Simulation summary

compound	system	functional	remark	result
clean TiN (100) facet	reaction ZrCl4 → ZrCl3* + Cl* at a full inhibitor layer of butanethiol (bound by BuSH → C4H9S* + ½ H2; 5.6 per nm²), 10 Pa gas pressure, 1.78 nm² cell	transition-state theory on optB88-vdW//r²SCAN+rVV10	not checked against measurements; from a constrained structure, not a true saddle; other bonds change too; the inhibitors move aside, over an unknown barrier; the reference layer relaxed to a lower form; the top is only an upper limit; the top may be a constrained point on the way into the layer; with estimated vibrations	log10(r_net / s⁻¹) per site at 150 °C, competing reactions neglected -32.7; log10(r_net / s⁻¹) per site at 250 °C, competing reactions neglected -26.6; log10(r_net / s⁻¹) per site at 350 °C, competing reactions neglected -22.5
bare (110) face of tungsten	reaction MoCp2H2 → MoH(C5H5)2* + H* (MoCp2H2 = bis(cyclopentadienyl)dihydridomolybdenum) at a full inhibitor layer of butanethiol (bound by BuSH → C4H9S* + ½ H2; 6.1 per nm²), less one molecule per cell,, 10 Pa gas pressure, 1.48 nm² cell	transition-state theory on rev-vdW-DF2//r²SCAN+rVV10	not checked against measurements; from a constrained structure, not a true saddle; other bonds change too; the inhibitors move aside, over an unknown barrier; the reference layer relaxed to a lower form; the top may be a constrained point on the way into the layer; with estimated vibrations	log10[k(250 °C)/s⁻¹] for the adsorbed precursor state reacting -7.8
amorphous MoO3 with 4.1 OH per nm² (a model of molybdenum's native oxide)	MoO2Cl2 adsorbed on a full inhibitor layer of acetic acid (bound by AcOH + OH* → C2H3O2* + H2O; 4.1 per nm²), less one molecule per cell,, 1.46 nm² cell, gas at 10 Pa	transition-state theory on r²SCAN+rVV10	not checked against measurements; a structure isn't fully relaxed; one patch of a glass that a learned potential made; the reference layer relaxed to a lower form; with estimated vibrations	log10(θ) at adsorption-desorption equilibrium for the intact molecule, 400 °C, reactions ignored -9.3
Ge(100)-(2×1), with one H on each dimer atom	reaction Ge-H* + Hf(NMe2)4 → Ge-NMe2* + HfH(NMe2)3 (Hf(NMe2)4 = tetrakis(dimethylamido)hafnium), 1.28 nm² cell	optB88-vdW//r²SCAN+rVV10	not checked against measurements	reaction energy from the separated reactants to the adsorbed products -0.11 eV; ΔE_rxn (separated reactants → separated products) 0.75 eV; energy of desorption of the volatile product 0.86 eV